Calculated properties

formula & symmetry & system & method & remark & formation enthalpy [eV] \\
\hline
MgYAgCu & F-43m & neutral Ag vacancy, 32-atom cell, from the pure elements & OFR2 & doubtful: it includes the strain energy of another functional's geometry & 0.73 \\